Formula & Space group & System & Functional & Remark & Result \\
\hline
MnPd$_{5}$ & Amm2, #38 & +1.5% uniaxial strain along [100], other dimensions held & MACE-MPA-0 (machine-learned potential) & - & E(ε) − E(0) 2.619 meV atom⁻¹; uniaxial normal stress (compression negative) 3.538 GPa \\
InGa2Se4 & P-42m & +2.4% biaxial strain in the (100) plane, other dimensions held & BEEF-vdW & doubtful & E(ε) − E(0) 5.371 meV atom⁻¹ \\
Ba$_{3}$SrNi$_{4}$O$_{8}$ & Imm2, #44 & -0.5% uniaxial strain along [001] & GGA-PBEsol & - & E(ε) − E(0) 0.188 meV atom⁻¹; uniaxial normal stress (compression negative) -0.674 GPa \\
baddeleyite (zirconia) & - & +1.5% shear strain between [010] and [100] & PET-MAD-S 1.6 (machine-learned potential) & - & E(ε) − E(0) 1.011 meV atom⁻¹; σ$_{shear}$ 1.827 GPa \\
Ag$_{4}$Mg$_{5}$Tl & P4/mmm, #123 & +1.5% biaxial strain in the (001) plane & r2SCAN meta-GGA & doubtful & E(ε) − E(0) 3.184 meV atom⁻¹ \\
Sc$_{2}$PdSi$_{2}$ & C2/m, #12 & -1.2% uniaxial strain along [001] & HSE06 hybrid DFT & - & E(ε) − E(0) 1.260 meV atom⁻¹; uniaxial normal stress (compression negative) -2.039 GPa \\
IrPtNi$_{3}$Al$_{5}$ & P4mm, #99 & -1.2% biaxial strain in the (001) plane & SevenNet-l3i5 (machine-learned potential) & - & E(ε) − E(0) 1.002 meV atom⁻¹; average in-plane stress (tensile positive) -1.082 GPa \\
Bi2CN2O2 & P-3m1 & -1.2% biaxial strain in the (10-10) plane & GGA-PBEsol & - & E(ε) − E(0) 2.303 meV atom⁻¹; average in-plane stress (tensile positive) -1.841 GPa \\
Ba$_{3}$HfTi$_{2}$O$_{9}$ & Amm2, #38 & -1.5% biaxial strain in the (010) plane & PET-OMat-S (machine-learned potential) & - & E(ε) − E(0) 5.798 meV atom⁻¹; average in-plane stress (tensile positive) -4.571 GPa \\
Y2Co5P2 & P4/mmm & -3% biaxial strain in the (001) plane & SevenNet-0 (machine-learned potential) & - & E(ε) − E(0) 6.733 meV atom⁻¹; average in-plane stress (tensile positive) -3.174 GPa \\
Ti$_{3}$Co$_{2}$Ni & C2/c, #15 & -2.25% uniaxial strain along [001], other dimensions held & MACE-MPA-0 (machine-learned potential) & - & E(ε) − E(0) 5.512 meV atom⁻¹; uniaxial normal stress (compression negative) -5.978 GPa \\
Co$_{2}$Al$_{5}$ & P6$_{3}$/mmc, #194 & +1.6% biaxial strain in the (11-20) plane, other dimensions held & EAM (force field) & doubtful: the cells may differ in a second way, such as a distortion that only some of them made, so their differences needn't come from the stated change & E(ε) − E(0) -2.519 meV atom⁻¹; average in-plane stress (tensile positive) -0.204 GPa \\